Calculated properties

rhombohedral RbSr3SbO6 [R-3c] / r2SCAN / electronic part of the relative permittivity (ε_el) 3.47 / wavenumber of the lowest optical phonon at the Γ point 41 cm-1 / highest zone-centre phonon wavenumber with the longitudinal-optical (LO) correction 587 cm-1